MACE-MPA-0 (machine-learned potential) gives Sn3SiS4Se4 (P1) an arithmetic mean of the Voigt and Reuss shear moduli of 9.35 GPa, a Hill-averaged Young's modulus of 23.08 GPa, a largest normal-mode wavenumber at the simulation cell's Brillouin-zone center of 469.6 1/cm and a mixing energy relative to SiSSe and SnSSe in the P1 structure of -21.18 meV per atom.

PET-OMAD-S+D3(BJ) (machine-learned potential) gives In2SeS (R3m) an arithmetic mean of the Voigt and Reuss shear moduli of 19.14 GPa, a Hill-averaged Young's modulus of 48.80 GPa, an elastic modulus C11 of 75.15 GPa, an elastic modulus C12 of 26.66 GPa, an elastic modulus C13 of 17.41 GPa and an elastic modulus C33 of 57.16 GPa.